First-principles data

trigonal Na₃O₉SbTa₂ in P3̄m1
functional: GGA-PBE
remark: doubtful: it includes the strain energy of another functional's geometry
energy of mixing from NaTaO3 and NaSbO3 in the Pm-3m structure: -36.69 meV/atom